Simulation summary

Formula & Case & Method & Remark & Energy change on moving the solute from a substitutional site in bulk TiSi$_{2}$ to the segregation site [eV] \\
\hline
Ti-site Si at the (131) twin boundary in the C54 phase of TiSi$_{2}$ & substituting on the most open Ti site, one antisite atom per 0.73 nm², with a the shortest axis and c the longest & r²SCAN & not checked against measurements & -1.11 \\